Crystal & Space group & Method & Result \\
\hline
C$_{11}$H$_{15}$N$_3$O$_6$S & P2$_1$ & r2SCAN+rVV10 & field gradient Vzz (S) -2.28 ×10²¹ V/m²; field gradient's asymmetry (S) 0.07; quadrupole coupling size (S) 3.82 MHz; highest NQR line (S) 1.91 MHz \\
CuAlBrCl$_3$ & P1 & r2SCAN+rVV10 & field gradient Vzz (Cu) -0.59 ×10²¹ V/m²; field gradient's asymmetry (Cu) 0.94; quadrupole coupling size (Cu) 3.16 MHz; highest NQR line (Cu) 1.79 MHz; field gradient Vzz (Al) 0.27 ×10²¹ V/m²; field gradient's asymmetry (Al) 0.31 \\
gallium niobate (GaNbO$_4$) & C2/m & r²SCAN & field gradient Vzz (Ga) 1.98 ×10²¹ V/m²; field gradient's asymmetry (Ga) 0.03; quadrupole coupling size (Ga) 8.19 MHz; highest NQR line (Ga) 4.10 MHz; field gradient Vzz (Nb) -3.00 ×10²¹ V/m²; field gradient's asymmetry (Nb) 0.42 \\
Ca$_2$CuN$_2$ & I4/mmm & r²SCAN & field gradient Vzz (Ca) 3.55 ×10²¹ V/m²; field gradient's asymmetry (Ca) 0.00; quadrupole coupling size (Ca) 3.50 MHz; highest NQR line (Ca) 0.750 MHz; field gradient Vzz (Cu) -12.6 ×10²¹ V/m²; field gradient's asymmetry (Cu) 0.00 \\
C$_5$HF$_4$N & Pnma & r2SCAN+rVV10 & field gradient Vzz (H) 2.87 ×10²¹ V/m²; field gradient's asymmetry (H) 0.05; quadrupole coupling size (H) 0.199 MHz; highest NQR line (H) 0.152 MHz; field gradient Vzz (N) -8.24 ×10²¹ V/m²; field gradient's asymmetry (N) 0.06 \\
Sc$_3$InGa$_2$ & P4/mmm & r²SCAN & field gradient Vzz (In) -12.0 ×10²¹ V/m²; field gradient's asymmetry (In) 0.00; quadrupole coupling size (In) 224 MHz; highest NQR line (In) 37.3 MHz; field gradient Vzz (Ga) -8.57 ×10²¹ V/m²; field gradient's asymmetry (Ga) 0.00 \\
CaRhZnGa2 & I-4m2 & r²SCAN & field gradient Vzz (Ca) -0.36 ×10²¹ V/m²; field gradient's asymmetry (Ca) 0.00; quadrupole coupling size (Ca) 0.357 MHz; highest NQR line (Ca) 0.076 MHz; field gradient Vzz (Rh) -5.36 ×10²¹ V/m²; field gradient's asymmetry (Rh) 0.00 \\
MnNi4Ga3 & R-3m & r²SCAN & field gradient Vzz (Mn) 0.11 ×10²¹ V/m²; field gradient's asymmetry (Mn) 0.00; quadrupole coupling size (Mn) 0.892 MHz; highest NQR line (Mn) 0.268 MHz \\